Simulation summary

At the transition-state theory on rev-vdW-DF2//r2SCAN+rVV10 level, the reaction Si2Cl6 → Si(SiCl3)Cl2* + Cl* at a full inhibitor layer of (dimethylamino)trimethylsilane (bound by SiMe3(NMe2) → SiC5H14N* + ½ H2; 2.0 per nm²), less one molecule per cell, on clean (110) surface of tungsten (in-plane cell area 1.48 nm², pressure of the gas 10 Pa) (remark: not checked against measurements; an unconfirmed saddle; other bonds change too; with estimated vibrations) shows a log10 of the reverse rate constant in s⁻¹ (400 °C) of -1.3 and a log10 of the reaction probability per collision (400 °C) of 0.0.